Simulation summary

At the SOGGA level, delafossite CuInO2 (R-3m) (+2.4% shear strain between [0001] and [1-100]) shows a calculated band gap of 0.35 eV. According to DFT (PBEsol), Ca2Pt3Au (R-3m) has a lowest optical phonon at the zone centre (negative if imaginary) of 54.37 cm⁻¹.